DFT results

crystal, space group, case, theory, remark, result
Ag2CuAl, P4mm, -, r2SCAN+SOC, -, N(E) within ~0.2 eV of EF 0.239 states/eV per atom; mean carrier speed at the Fermi energy 9.816 10⁵ m/s
Al3PAsSb, P3m1, -, r2SCAN meta-GGA, -, electron effective mass 0.33 m_0
NbPt2S5Se, P3m1, -, LAK, doubtful: it includes the strain energy of another functional's geometry, heat of formation -0.65 eV per atom
Na2InSbI6, R3, -, DFT (PBEsol), doubtful, electron effective mass 0.69 m_0
MgZrCo4, F-43m, -, r2SCAN meta-GGA, -, computed VBM–CBM gap 0.00 eV
Fr2Ag3Cl5, C2/m, -, DFT (PBEsol), -, heat of formation -1.05 eV per atom
AgAl5, P-1, -, DFT (PBEsol), without LO-TO splitting, highest phonon wavenumber at q = 0 (without LO–TO splitting) 323 cm⁻¹
ScZrRuPt, F-43m, biaxially strained by +1% in the (001) plane, SOGGA, -, computed VBM–CBM gap 0.00 eV